Relaxed structures from a DFT study of CH3CH2I adsorbed on Ru(0001) precovered with 1.9 (MeCp) per nm²

They can include metastable forms and reference structures, such as a clean host or a free molecule. Learned potentials proposed many of the starting structures, and made any amorphous part.

A slab (C20H26IRu100), relaxed in rev-vdW-DF2 with the first 50 atoms held:
147
Lattice="13.5531 0 0 -6.7765 11.7373 0 0 0 25" pbc="T T F"
Ru 0 1.565 6
Ru 2.711 1.565 6
Ru 5.421 1.565 6
Ru 8.132 1.565 6
Ru 10.842 1.565 6
Ru -1.355 3.912 6
Ru 1.355 3.912 6
Ru 4.066 3.912 6
Ru 6.777 3.912 6
Ru 9.487 3.912 6
Ru -2.711 6.26 6
Ru 0 6.26 6
Ru 2.711 6.26 6
Ru 5.421 6.26 6
Ru 8.132 6.26 6
Ru -4.066 8.607 6
Ru -1.355 8.607 6
Ru 1.355 8.607 6
Ru 4.066 8.607 6
Ru 6.776 8.607 6
Ru -5.421 10.955 6
Ru -2.711 10.955 6
Ru 0 10.955 6
Ru 2.711 10.955 6
Ru 5.421 10.955 6
Ru 1.355 0.782 8.138
Ru 4.066 0.782 8.138
Ru 6.777 0.782 8.138
Ru 9.487 0.782 8.138
Ru 12.198 0.782 8.138
Ru 0 3.13 8.138
Ru 2.711 3.13 8.138
Ru 5.421 3.13 8.138
Ru 8.132 3.13 8.138
Ru 10.843 3.13 8.138
Ru -1.355 5.477 8.138
Ru 1.355 5.477 8.138
Ru 4.066 5.477 8.138
Ru 6.777 5.477 8.138
Ru 9.487 5.477 8.138
Ru -2.711 7.825 8.138
Ru 0 7.825 8.138
Ru 2.711 7.825 8.138
Ru 5.421 7.825 8.138
Ru 8.132 7.825 8.138
Ru -4.066 10.172 8.138
Ru -1.355 10.172 8.138
Ru 1.355 10.172 8.138
Ru 4.066 10.172 8.138
Ru 6.777 10.172 8.138
Ru -1.35 8.606 10.24
Ru -0.007 1.558 10.284
Ru 2.704 1.573 10.259
Ru 5.416 1.572 10.285
Ru 8.126 1.576 10.276
Ru 10.836 1.559 10.264
Ru -1.351 3.909 10.28
Ru 1.361 3.91 10.27
Ru 4.056 3.918 10.258
Ru 6.774 3.917 10.26
Ru 9.488 3.916 10.263
Ru -2.71 6.26 10.289
Ru -0.001 6.258 10.271
Ru 2.713 6.264 10.301
Ru 5.424 6.25 10.278
Ru 8.136 6.266 10.274
Ru -4.064 8.613 10.268
Ru 1.362 8.61 10.273
Ru 4.067 8.606 10.271
Ru 6.774 8.613 10.26
Ru -2.719 10.949 10.272
Ru -5.421 10.953 10.283
Ru -0.007 10.962 10.284
Ru 2.719 10.955 10.262
Ru 5.417 10.95 10.273
Ru 1.34 0.777 12.321
Ru 4.046 0.813 12.317
Ru 6.745 0.791 12.315
Ru 12.219 0.789 12.317
Ru 2.733 3.098 12.336
Ru 10.854 3.133 12.325
Ru -1.391 5.47 12.317
Ru 4.05 5.489 12.328
Ru 9.518 5.468 12.334
Ru 0.018 7.804 12.318
Ru 2.726 7.801 12.33
Ru 5.436 7.833 12.323
Ru 8.105 7.861 12.317
Ru 1.357 10.157 12.342
Ru 6.765 10.168 12.324
Ru 9.518 0.779 12.377
Ru -0.004 3.112 12.367
Ru 5.416 3.136 12.442
Ru 8.135 3.126 12.367
Ru 1.359 5.492 12.374
Ru 6.776 5.512 12.375
Ru -2.71 7.812 12.38
Ru -1.376 10.174 12.364
Ru -4.093 10.201 12.461
Ru 4.079 10.162 12.458
C 7.83 4.636 14.422
C -1.792 8.713 14.42
C 1.683 11.567 14.416
C 9.814 0.346 14.497
C 6.202 2.944 14.535
C 7.663 3.19 14.474
C 5.533 4.218 14.52
C 6.539 5.301 14.513
C -3.131 8.154 14.481
C -4.062 9.301 14.541
C 3.138 9.734 14.535
C 1.717 10.113 14.463
C -1.869 10.172 14.473
C -3.307 10.524 14.573
C 3.951 10.917 14.596
H 7.579 0.407 14.715
I 0.916 4.103 14.695
H 8.76 5.13 14.733
H -0.905 8.156 14.739
H 3.527 0.931 14.949
H 4.531 4.375 14.924
H 3.463 8.769 14.932
H 10.055 1.278 15.014
H 5.773 2.059 15.008
H 8.371 2.568 15.026
H 11.361 3.285 15.015
H 5.409 7.07 15.047
H -3.343 7.21 14.987
H -5.061 9.223 14.978
H 0.946 9.528 14.968
H -1.125 10.75 15.03
H 12.619 0.137 15.066
H -1.302 5.64 15.146
H 1.944 0.181 15.227
H 7.171 7.253 15.194
C 3.029 0.017 15.321
C 6.338 6.547 15.336
H 5.847 10.106 15.259
C 5.233 11.011 15.383
C -0.965 4.852 15.836
C -1.939 3.722 16.003
H 10.67 4.085 16.449
H 6.272 6.297 16.412
H -3.498 11.646 16.394
H 5.001 11.133 16.459
H -1.545 2.922 16.649
H -0.554 5.268 16.764

A slab (C20H26IRu100), relaxed in rev-vdW-DF2 with the first 50 atoms held:
147
Lattice="13.5531 0 0 -6.7765 11.7373 0 0 0 25" pbc="T T F"
Ru 0 1.565 6
Ru 2.711 1.565 6
Ru 5.421 1.565 6
Ru 8.132 1.565 6
Ru 10.842 1.565 6
Ru -1.355 3.912 6
Ru 1.355 3.912 6
Ru 4.066 3.912 6
Ru 6.777 3.912 6
Ru 9.487 3.912 6
Ru -2.711 6.26 6
Ru 0 6.26 6
Ru 2.711 6.26 6
Ru 5.421 6.26 6
Ru 8.132 6.26 6
Ru -4.066 8.607 6
Ru -1.355 8.607 6
Ru 1.355 8.607 6
Ru 4.066 8.607 6
Ru 6.776 8.607 6
Ru -5.421 10.955 6
Ru -2.711 10.955 6
Ru 0 10.955 6
Ru 2.711 10.955 6
Ru 5.421 10.955 6
Ru 1.355 0.782 8.138
Ru 4.066 0.782 8.138
Ru 6.777 0.782 8.138
Ru 9.487 0.782 8.138
Ru 12.198 0.782 8.138
Ru 0 3.13 8.138
Ru 2.711 3.13 8.138
Ru 5.421 3.13 8.138
Ru 8.132 3.13 8.138
Ru 10.843 3.13 8.138
Ru -1.355 5.477 8.138
Ru 1.355 5.477 8.138
Ru 4.066 5.477 8.138
Ru 6.777 5.477 8.138
Ru 9.487 5.477 8.138
Ru -2.711 7.825 8.138
Ru 0 7.825 8.138
Ru 2.711 7.825 8.138
Ru 5.421 7.825 8.138
Ru 8.132 7.825 8.138
Ru -4.066 10.172 8.138
Ru -1.355 10.172 8.138
Ru 1.355 10.172 8.138
Ru 4.066 10.172 8.138
Ru 6.777 10.172 8.138
Ru 4.07 8.605 10.239
Ru -0.005 1.575 10.272
Ru 2.704 1.553 10.274
Ru 5.417 1.564 10.279
Ru 8.133 1.566 10.261
Ru 10.834 1.568 10.281
Ru -1.36 3.918 10.264
Ru 1.35 3.918 10.266
Ru 4.074 3.912 10.278
Ru 6.776 3.912 10.269
Ru 9.487 3.919 10.259
Ru -2.708 6.253 10.273
Ru 0.007 6.261 10.272
Ru 2.709 6.261 10.288
Ru 5.425 6.258 10.276
Ru 8.134 6.255 10.293
Ru -4.06 8.604 10.266
Ru -1.36 8.61 10.263
Ru 1.359 8.612 10.266
Ru 6.782 8.609 10.277
Ru -5.411 10.953 10.261
Ru -2.714 10.951 10.273
Ru -0.001 10.951 10.279
Ru 2.7 10.954 10.269
Ru 5.416 10.958 10.281
Ru 4.104 0.781 12.313
Ru 6.758 0.797 12.325
Ru 9.465 0.808 12.318
Ru 12.164 0.788 12.311
Ru 5.469 3.103 12.327
Ru 8.115 3.121 12.327
Ru 1.344 5.495 12.327
Ru 6.791 5.481 12.335
Ru 9.453 5.478 12.326
Ru -2.689 7.831 12.322
Ru 5.447 7.797 12.32
Ru 8.145 7.789 12.325
Ru -0.029 7.854 12.318
Ru -1.365 10.166 12.324
Ru 6.777 10.155 12.338
Ru 1.38 0.768 12.377
Ru -0.017 3.125 12.356
Ru 2.741 3.113 12.351
Ru 10.832 3.132 12.437
Ru -1.354 5.501 12.414
Ru 4.103 5.452 12.368
Ru 2.7 7.822 12.374
Ru 4.044 10.176 12.356
Ru -4.052 10.158 12.455
Ru 1.329 10.194 12.457
C 3.616 8.686 14.418
C -6.446 11.573 14.419
C 1.691 0.333 14.496
C 11.636 2.878 14.523
C -0.487 3.261 14.461
C 10.838 4.074 14.534
C -0.472 4.728 14.47
C 2.27 8.151 14.479
C 1.356 9.31 14.542
C -5.019 9.719 14.522
C 3.562 10.147 14.467
C 7.119 10.118 14.459
C -1.816 5.251 14.552
C 2.13 10.521 14.568
C -4.186 10.891 14.588
H 13.013 0.427 14.719
I 3.292 4.377 14.697
H 4.493 8.11 14.735
H 0.385 5.304 14.828
H 8.991 0.931 14.937
H 9.827 4.121 14.944
H -4.707 8.749 14.918
H 1.945 1.27 14.997
H 11.294 1.939 14.96
H 0.265 2.706 15.03
H -3.129 6.904 15.046
H 2.042 7.21 14.983
H 0.357 9.245 14.979
H 6.343 9.54 14.964
H 4.313 10.714 15.027
H 4.5 0.064 15.077
H 5.481 2.799 15.068
H 7.403 0.197 15.228
H -1.395 7.26 15.232
C 8.487 0.022 15.314
H -2.315 10.034 15.256
C -2.159 6.478 15.357
C -2.909 10.952 15.385
C 5.062 3.472 15.832
H 5.712 4.343 15.977
H -2.227 6.224 16.433
H 1.97 11.652 16.386
H -3.144 11.066 16.462
H 3.88 1.983 16.877
C 4.59 2.795 17.092
H 5.452 2.346 17.617
H 4.112 3.5 17.787

A slab (C20H26IRu100), relaxed in rev-vdW-DF2 with the first 50 atoms held:
147
Lattice="13.5531 0 0 -6.7765 11.7373 0 0 0 25" pbc="T T F"
Ru 0 1.565 6
Ru 2.711 1.565 6
Ru 5.421 1.565 6
Ru 8.132 1.565 6
Ru 10.842 1.565 6
Ru -1.355 3.912 6
Ru 1.355 3.912 6
Ru 4.066 3.912 6
Ru 6.777 3.912 6
Ru 9.487 3.912 6
Ru -2.711 6.26 6
Ru 0 6.26 6
Ru 2.711 6.26 6
Ru 5.421 6.26 6
Ru 8.132 6.26 6
Ru -4.066 8.607 6
Ru -1.355 8.607 6
Ru 1.355 8.607 6
Ru 4.066 8.607 6
Ru 6.776 8.607 6
Ru -5.421 10.955 6
Ru -2.711 10.955 6
Ru 0 10.955 6
Ru 2.711 10.955 6
Ru 5.421 10.955 6
Ru 1.355 0.782 8.138
Ru 4.066 0.782 8.138
Ru 6.777 0.782 8.138
Ru 9.487 0.782 8.138
Ru 12.198 0.782 8.138
Ru 0 3.13 8.138
Ru 2.711 3.13 8.138
Ru 5.421 3.13 8.138
Ru 8.132 3.13 8.138
Ru 10.843 3.13 8.138
Ru -1.355 5.477 8.138
Ru 1.355 5.477 8.138
Ru 4.066 5.477 8.138
Ru 6.777 5.477 8.138
Ru 9.487 5.477 8.138
Ru -2.711 7.825 8.138
Ru 0 7.825 8.138
Ru 2.711 7.825 8.138
Ru 5.421 7.825 8.138
Ru 8.132 7.825 8.138
Ru -4.066 10.172 8.138
Ru -1.355 10.172 8.138
Ru 1.355 10.172 8.138
Ru 4.066 10.172 8.138
Ru 6.777 10.172 8.138
Ru 0 1.572 10.272
Ru 2.723 1.557 10.309
Ru 5.415 1.565 10.259
Ru 8.131 1.573 10.285
Ru 10.852 1.565 10.283
Ru -1.355 3.914 10.262
Ru 1.345 3.91 10.274
Ru 4.07 3.909 10.268
Ru 6.787 3.92 10.253
Ru 9.485 3.919 10.28
Ru -2.717 6.259 10.266
Ru -0.006 6.271 10.27
Ru 2.712 6.266 10.276
Ru 5.42 6.254 10.283
Ru 8.13 6.258 10.272
Ru -4.066 8.607 10.267
Ru -1.353 8.602 10.282
Ru 1.358 8.609 10.274
Ru 4.064 8.604 10.265
Ru 6.768 8.606 10.275
Ru -5.426 10.96 10.275
Ru -2.714 10.957 10.266
Ru -0.005 10.959 10.28
Ru 2.715 10.955 10.267
Ru 5.417 10.96 10.259
Ru 1.366 0.784 12.331
Ru 6.795 0.764 12.342
Ru 9.488 0.799 12.313
Ru -0.023 3.111 12.337
Ru 2.676 3.13 12.343
Ru 8.153 3.144 12.337
Ru 10.835 3.109 12.316
Ru 1.357 5.49 12.347
Ru 4.098 5.516 12.314
Ru 6.756 5.498 12.324
Ru 2.691 7.825 12.335
Ru 5.416 7.774 12.339
Ru 8.117 7.822 12.312
Ru 0.047 7.857 12.331
Ru -1.354 10.145 12.326
Ru 1.355 10.144 12.322
Ru -4.068 10.187 12.317
Ru 5.415 3.148 12.373
Ru -1.37 5.473 12.38
Ru -2.742 7.838 12.361
Ru 4.038 10.182 12.372
Ru 6.794 10.17 12.351
Ru 4.073 0.775 12.456
Ru 12.208 0.788 12.469
Ru 9.469 5.473 12.453
C 6.562 2.278 14.409
C 5.432 9.689 14.421
C 6.595 0.825 14.484
C 5.187 2.729 14.491
C -1.879 5.227 14.509
C -1.588 6.637 14.451
C -2.845 7.389 14.474
C 6.652 10.476 14.479
C 4.283 10.575 14.494
C 13.013 0.15 14.555
C 11.579 0.225 14.6
C 5.207 0.369 14.604
C 4.348 1.512 14.585
C 10.205 5.088 14.564
C 9.617 6.395 14.578
H 7.415 2.907 14.694
I 1.787 4.313 14.708
H 5.388 8.63 14.705
H -0.633 7.072 14.763
H -1.38 9.942 14.754
H 7.866 7.654 14.875
H 7.418 0.278 14.953
H 0.107 0.928 14.966
H 9.787 1.377 15.033
H 3.361 1.51 15.049
H 4.919 3.66 14.991
H 9.717 4.214 15
H -1.21 4.496 14.963
H 2.313 7.5 15.049
H -2.922 8.325 15.031
H 7.561 10.115 14.964
H 3.363 10.279 15.007
H 4.101 5.722 15.224
H 7.594 5.933 15.215
H -2.981 10.594 15.225
C -1.901 10.793 15.246
H 11.311 2.251 15.308
C 8.337 6.741 15.288
C 10.828 1.266 15.386
C 3.222 5.727 15.886
C 2.587 7.079 16.038
H -1.554 10.8 16.298
H 8.55 6.939 16.357
H 10.794 0.977 16.454
H 3.3 7.786 16.5
H 1.685 7.049 16.667
H 3.398 5.176 16.818

A slab (C20H26IRu100), relaxed in rev-vdW-DF2 with the first 50 atoms held:
147
Lattice="13.5531 0 0 -6.7765 11.7373 0 0 0 25" pbc="T T F"
Ru 0 1.565 6
Ru 2.711 1.565 6
Ru 5.421 1.565 6
Ru 8.132 1.565 6
Ru 10.842 1.565 6
Ru -1.355 3.912 6
Ru 1.355 3.912 6
Ru 4.066 3.912 6
Ru 6.777 3.912 6
Ru 9.487 3.912 6
Ru -2.711 6.26 6
Ru 0 6.26 6
Ru 2.711 6.26 6
Ru 5.421 6.26 6
Ru 8.132 6.26 6
Ru -4.066 8.607 6
Ru -1.355 8.607 6
Ru 1.355 8.607 6
Ru 4.066 8.607 6
Ru 6.776 8.607 6
Ru -5.421 10.955 6
Ru -2.711 10.955 6
Ru 0 10.955 6
Ru 2.711 10.955 6
Ru 5.421 10.955 6
Ru 1.355 0.782 8.138
Ru 4.066 0.782 8.138
Ru 6.777 0.782 8.138
Ru 9.487 0.782 8.138
Ru 12.198 0.782 8.138
Ru 0 3.13 8.138
Ru 2.711 3.13 8.138
Ru 5.421 3.13 8.138
Ru 8.132 3.13 8.138
Ru 10.843 3.13 8.138
Ru -1.355 5.477 8.138
Ru 1.355 5.477 8.138
Ru 4.066 5.477 8.138
Ru 6.777 5.477 8.138
Ru 9.487 5.477 8.138
Ru -2.711 7.825 8.138
Ru 0 7.825 8.138
Ru 2.711 7.825 8.138
Ru 5.421 7.825 8.138
Ru 8.132 7.825 8.138
Ru -4.066 10.172 8.138
Ru -1.355 10.172 8.138
Ru 1.355 10.172 8.138
Ru 4.066 10.172 8.138
Ru 6.777 10.172 8.138
Ru -1.351 8.606 10.241
Ru -0.007 1.557 10.284
Ru 2.704 1.574 10.259
Ru 5.416 1.573 10.286
Ru 8.126 1.576 10.276
Ru 10.836 1.559 10.264
Ru -1.351 3.909 10.28
Ru 1.361 3.91 10.27
Ru 4.054 3.918 10.258
Ru 6.775 3.916 10.259
Ru 9.488 3.916 10.263
Ru -2.71 6.259 10.289
Ru -0.001 6.258 10.271
Ru 2.713 6.264 10.301
Ru 5.423 6.25 10.278
Ru 8.136 6.264 10.274
Ru -4.064 8.613 10.268
Ru 1.362 8.61 10.273
Ru 4.066 8.606 10.271
Ru 6.774 8.613 10.26
Ru -2.719 10.949 10.271
Ru 5.417 10.95 10.273
Ru -5.421 10.953 10.283
Ru -0.007 10.962 10.284
Ru 2.719 10.955 10.262
Ru 1.34 0.777 12.321
Ru 4.046 0.813 12.317
Ru 6.744 0.788 12.316
Ru 12.219 0.788 12.317
Ru 2.732 3.098 12.337
Ru 10.853 3.132 12.325
Ru -1.391 5.468 12.317
Ru 4.049 5.489 12.329
Ru 9.52 5.465 12.334
Ru 0.018 7.804 12.318
Ru 2.726 7.802 12.329
Ru 5.435 7.834 12.323
Ru 8.106 7.86 12.317
Ru 1.355 10.158 12.346
Ru 6.764 10.168 12.324
Ru 9.52 0.78 12.372
Ru -0.004 3.111 12.366
Ru 5.414 3.134 12.437
Ru 8.134 3.124 12.373
Ru 1.359 5.492 12.375
Ru 6.776 5.511 12.369
Ru -2.712 7.81 12.383
Ru -1.378 10.172 12.362
Ru -4.095 10.2 12.46
Ru 4.078 10.162 12.459
C 7.842 4.603 14.422
C -1.819 8.68 14.426
C 1.655 11.524 14.413
C 9.778 0.334 14.489
C 6.168 2.957 14.535
C 7.635 3.164 14.48
C 5.535 4.25 14.51
C 6.569 5.304 14.506
C -3.165 8.143 14.484
C -4.08 9.304 14.54
C 3.149 9.723 14.54
C -1.873 10.142 14.472
C 1.721 10.074 14.469
C -3.306 10.515 14.571
C 3.938 10.924 14.594
H 7.54 0.35 14.709
I 0.906 4.104 14.697
H 8.785 5.073 14.732
H -0.941 8.111 14.749
H 3.552 0.924 14.939
H 4.533 4.436 14.905
H 3.494 8.767 14.94
H 9.998 1.266 15.016
H 5.715 2.088 15.016
H 8.325 2.521 15.03
H 11.363 3.243 15.021
H -3.396 7.199 14.983
H -5.079 9.243 14.977
H 0.959 9.47 14.964
H -1.123 10.707 15.035
H 12.587 0.185 15.053
H -1.337 5.612 15.132
H 5.482 7.097 15.051
H 1.963 0.19 15.224
H 7.249 7.239 15.187
C 3.046 0.015 15.315
C 6.401 6.553 15.333
H 5.85 10.156 15.259
C 5.218 11.049 15.377
C -0.987 4.835 15.829
C -1.942 3.69 16.005
H 6.336 6.302 16.409
H -3.477 11.646 16.388
H 10.662 4.041 16.452
H 4.986 11.175 16.453
H -1.534 2.901 16.656
H -0.583 5.266 16.755
